crystal & space group & system & method & result \\
\hline
Al$_4$PSb$_3$ & Pmm2, orthorhombic & - & GGA-PBEsol & shear modulus (VRH average) 31.86 GPa; Hill Young's modulus E$_H$ 81.18 GPa; ν (Hill average) 0.274; Vickers hardness (empirical model) 4.811 GPa; longitudinal sound speed in the polycrystalline material 5.122 km/s \\
Ca2TiGeN4 & I-4 & -3% biaxial strain in the (001) plane & PET-OMat-S+D3(BJ) (machine-learned potential) & volume per atom 14.0 A^3/atom \\